r2SCAN+rVV10 predicts that Hf(OtBu)4 adsorbed on hydroxylated monoclinic ZrO2(-111), with 4.5 bridging OH per nm² (coverage 0.56 per nm², intact) (remark: a bond of the surface opens) has a Bader charge on the adsorbate (net, positive for electron loss) of 0.00 e and a shift in the local vacuum level above the surface upon adsorption of -0.45 eV. ωB97X-D3(BJ) predicts that the product complex of the gas-phase silylation Ta((CH3)3CN)(N(CH3)2)3 + SiH4 → Ta((CH3)3CN)(N(CH3)2)2(SiH3) + HN(CH3)2 (singlet) has a S<sub>rel</sub> (298 K, 1 bar, separated reactants as zero) of -140.7 J/(mol K) and an overall charge on the first reactant's atoms by Hirshfeld (stockholder) partitioning of 0.13 e.